Simulation summary

Q: What does PBE give for SnGe (space group Iba2) (remark: doubtful: it includes the strain energy of another functional's geometry)?
A: The mixing energy relative to Sn and Ge in the Ia3̄ structure is 22.15 meV/atom.

Task: estimate the rSCAN result for SnGe₃ (space group Cc) (remark: doubtful: it includes the strain energy of another functional's geometry).
Answer: mixing energy relative to Sn and Ge in the Ia3̄ structure 17.39 meV/atom